Simulation summary

Formula; Case; Theory; Minimum adsorbate–surface C–Rh distance [angstrom]; Intramolecular C–H bond length of the adsorbed species [angstrom]; d_C–C of the adsorbed species [angstrom]
CH₂CH on Rh(111) with 4.0 preadsorbed CH per nm²; 1.01 nm² cell; rev-vdW-DF2; 2.06; 1.10; 1.46